First-principles data

When BaPbO₂ [Pm] is calculated with DFT (r2SCAN), the density is 7.83 g/cm³ and the cohesive energy is 4.65 eV/atom. When TaWSe [P4/nmm] is calculated with DFT (r2SCAN), the density is 12.98 g/cm³, the energy above competing phases is 200 meV/atom, the cohesive energy is 6.48 eV/atom and the states at Fermi level is 0.52 per eV per atom. We ran DFT (r2SCAN) on Dy₂Ni₂Sn [Immm] and found that its density is 9.51 g/cm³, its energy above competing phases is 14 meV/atom and its states at Fermi level is 0.60 per eV per atom. We ran r2SCAN+rVV10 on BaPb₄S₅ [I4/m] and found that its density is 6.80 g/cm³, its energy above competing phases is 7 meV/atom and its cohesive energy is 4.02 eV/atom. We ran DFT (r2SCAN) on LiCuAl₂Si [R3m] (no spin) and found that its density is 2.65 g/cm³, its cohesive energy is 3.27 eV/atom and its states at Fermi level is 0.28 per eV per atom. We ran DFT (PBEsol) on ordered Hf₀.₅Zr₀.₅O₂ [I4̄m2] and found that its density is 6.57 g/cm³. When sulvanite Cu3NbTe4 [P-43m] is calculated with DFT (r2SCAN), the density is 6.22 g/cm³, the energy above competing phases is -108 meV/atom and the cohesive energy is 3.76 eV/atom. When WOBr3 [Immm] is calculated with r2SCAN+rVV10, the density is 5.78 g/cm³, the energy above competing phases is -11 meV/atom and the cohesive energy is 4.22 eV/atom. When WOBr3 (phase not stated) is measured, the density is 5.87 g/cm³. We ran DFT (r2SCAN) on Hf₃W₂ReGe₃ [Amm2] and found that its density is 14.35 g/cm³, its energy above competing phases is 105 meV/atom, its cohesive energy is 6.44 eV/atom and its states at Fermi level is 0.83 per eV per atom. When BaCuGeF [P4/nmm] is calculated with DFT (PBEsol), the density is 5.98 g/cm³ and the states at Fermi level is 0.37 per eV per atom. We ran r2SCAN+rVV10 on Li₂IrPt [R3̄m] and found that its density is 12.56 g/cm³, its energy above competing phases is 18 meV/atom, its cohesive energy is 4.63 eV/atom and its states at Fermi level is 0.47 per eV per atom. When LiCuI₂ [I4̄2d] is calculated with DFT (r2SCAN), the density is 4.50 g/cm³, the energy above competing phases is 24 meV/atom and the cohesive energy is 2.77 eV/atom. When Ba(OH)Cl [P6₃mc] is calculated with r2SCAN+rVV10, the density is 3.65 g/cm³ and the cohesive energy is 4.56 eV/atom. We ran DFT (PBEsol) on Ti3In [Pm-3n] and found that its density is 6.18 g/cm³ and its states at Fermi level is 1.19 per eV per atom. We ran DFT (r2SCAN) on Sc₂TcAg₂ [I4/mmm] and found that its density is 7.43 g/cm³, its energy above competing phases is 27 meV/atom, its cohesive energy is 4.28 eV/atom and its states at Fermi level is 0.61 per eV per atom. When Sr3Mg2Cu2P4 [P-3m1] is calculated with DFT (PBE), the density is 3.85 g/cm³, the energy above competing phases is 9 meV/atom and the cohesive energy is 3.52 eV/atom. When MgIr₂Ge [Fm3̄m] is calculated with DFT (r2SCAN), the density is 14.17 g/cm³, the energy above competing phases is 79 meV/atom, the cohesive energy is 5.31 eV/atom and the states at Fermi level is 0.26 per eV per atom. We ran rev-vdW-DF2 on Zr₂CBr₂ [P3̄m1] and found that its density is 5.89 g/cm³, its energy above competing phases is -121 meV/atom and its states at Fermi level is 0.24 per eV per atom. We ran r2SCAN+rVV10 on Rb₂PdP₂ [Cmcm] and found that its density is 4.01 g/cm³, its energy above competing phases is -93 meV/atom and its cohesive energy is 3.26 eV/atom. When Lu2Al [P63/mmc] is calculated with r2SCAN+rVV10, the density is 8.80 g/cm³, the energy above competing phases is 7 meV/atom, the cohesive energy is 4.63 eV/atom and the states at Fermi level is 0.82 per eV per atom. We ran r2SCAN+rVV10 on Na₄O(NO₂)₂ [Fmmm] and found that its density is 2.24 g/cm³, its energy above competing phases is 72 meV/atom and its cohesive energy is 3.63 eV/atom. We ran r2SCAN+U on Na₂LiCoF₆ [P3̄1m] and found that its density is 3.04 g/cm³ and its energy above competing phases is 75 meV/atom. When Ti₃IrBe₃Si₂ [P6̄2m] is calculated with DFT (r2SCAN), the density is 6.00 g/cm³, the cohesive energy is 5.29 eV/atom and the states at Fermi level is 0.35 per eV per atom. When Rb₂Na₅CaH₄ [P4/mmm] is calculated with DFT (r2SCAN), the density is 1.59 g/cm³, the energy above competing phases is 40 meV/atom, the cohesive energy is 1.75 eV/atom and the states at Fermi level is 0.26 per eV per atom.